Computed values

## KZnAs (No. 187), silicon atom occupying an arsenic lattice site (Si_As), on 1 of 12 sublattice sites
r²SCAN results
lattice constant a: 4.189 Å
lattice constant c: 5.220 Å
mean distance from the doped site to its 3 nearest neighbours: 2.352 Å
change in volume per atom: 0.220 %

## Ti₂Pd₂In(100) slab (No. 127), film thickness 7.4 Å
HISS results
density of states within about 0.2 eV of the Fermi level: 0.593 states/eV per atom

## Ti2NbC (C2/m)
PET-OMat-S (machine-learned potential) results
remark: without LO-TO splitting
highest zone-center phonon frequency: 647 cm⁻¹

## Zn₃CdSn₄As₆Sb₂ (No. 1)
r²SCAN results
density: 5.559 g/cm³
mean distance to the nearest neighbour: 2.544 Å
lattice constant a: 7.389 Å
lattice constant b: 7.398 Å
lattice constant c: 8.550 Å
mean distance from Cd to its 4 nearest neighbours: 2.664 Å